Calculated properties

We ran PBE0-D3(BJ)//ωB97X-D3(BJ) on the gas-phase dissociation Rh(NH2)(OAc)2 → Rh(OAc)2 + NH2 (remark: not checked against measurements) and found that its BDE at 0 K is 1.81 eV.
We ran r²SCAN-D4//ωB97X-D3(BJ) on cleavage of the AsCl2–H bond in gas-phase AsHCl2 (remark: not checked against measurements) and found that its BDE at 0 K is 2.66 eV.
When the gas-phase dissociation CF3CO → CF2CO + F (parent molecule: trifluoroacetyl radical) is calculated with CCSD(T)//ωB97X-D3(BJ) (remark: not checked against measurements), the BDE at 0 K is 3.85 eV.
When cleavage of the ReO2H–O bond in gas-phase ReO3H is calculated with ωB97M-V//ωB97X-D3(BJ) (remark: not checked against measurements; a ground state's spin is unsure), the BDE at 0 K is 6.48 eV.
We ran B2GP-PLYP-D3(BJ)//ωB97X-D3(BJ) on the B + H dissociation channel of the isolated BH molecule (remark: not checked against measurements) and found that its BDE at 0 K is 3.40 eV.
When cleavage of the WOI–I bond in gas-phase WOI2 is calculated with CCSD(T)//ωB97X-D3(BJ) (remark: not checked against measurements; some of this molecule's thresholds have a large triples correction), the BDE at 0 K is 3.29 eV.
When the gas-phase dissociation BCl(NEt2) → BCl + NEt2 is calculated with PBE0-D3(BJ)//ωB97X-D3(BJ) (remark: not checked against measurements), the BDE at 0 K is 3.85 eV.
We ran CCSD(T)//ωB97X-D3(BJ) on the gas-phase dissociation GeH2Me2 → GeH2Me + CH3 (remark: not checked against measurements) and found that its BDE at 0 K is 3.38 eV.
When the removal of NH3 from gaseous TiCl3(NH3) to leave TiCl3 is calculated with r²SCAN-D4//ωB97X-D3(BJ) (remark: not checked against measurements), the BDE at 0 K is 1.16 eV.
We ran B2GP-PLYP-D3(BJ)//ωB97X-D3(BJ) on the gas-phase dissociation MoCpMe → MoMe + Cp (remark: not checked against measurements) and found that its BDE at 0 K is 3.54 eV.
We ran B2GP-PLYP-D3(BJ)//ωB97X-D3(BJ) on the gas-phase dissociation Si(NsBu2) → Si + NsBu2 (remark: not checked against measurements) and found that its BDE at 0 K is 3.81 eV.
When cleavage of the SnH(NH2)–H bond in gas-phase SnH2(NH2) is calculated with B2GP-PLYP-D3(BJ)//ωB97X-D3(BJ) (remark: not checked against measurements), the BDE at 0 K is 1.36 eV.